Calculated properties

| Formula | System | Theory | Remark | ¹¹⁵In Fermi contact hyperfine coupling [MHz] | Principal hyperfine parameter A<sub>ii</sub> of ¹¹⁵In (smallest in magnitude) [MHz] | ¹¹⁵In hyperfine interaction along the principal axis of second-strongest coupling [MHz] | ¹¹⁵In A-tensor principal value (largest by absolute value) [MHz] |
|---|---|---|---|---|---|---|---|
| low-density amorphous structure of InGaZnO<sub>4</sub> at 4.75 grams per cubic centimetre | In atom (neighbours O at 2.06, 2.08, 2.10 and 2.23 Å; nearest metal Zn at 3.00 Å; 2.46 Å from the defect) at an O vacancy holding two H (charge +1; as H2; the missing O was bonded to 2 In, 1 Ga and 1 Zn; nearest metals Zn at 2.2 Å, Ga at 2.3 Å, In at 2.6 Å, In at 2.6 Å and Ga at 3.2 Å) | LAK on r2SCAN geometries | not checked against measurements; a learned potential made the glass; the isotropic part lacks core polarization; this form is never the stable one in HSE06 | 90.0 | 83.0 | 84.0 | 103 |